Computed values

According to GGA-PBEsol, Co4Ni3 in No. 8 has a mean distance from the Co site to its 12 nearest neighbours of 2.445 Å.

At the r²SCAN level, Co3Ni4 in No. 12 shows a mean distance from the Co site to its 12 nearest neighbours of 2.468 Å.